Simulation summary

| Compound | Symmetry | Theory | Real part of the relative permittivity at 633 nm | Dielectric loss factor ε″ at 633 nm wavelength |
|---|---|---|---|---|
| Co2Ni2Ir | C2/m | r2SCAN meta-GGA | -9.7 | 27 |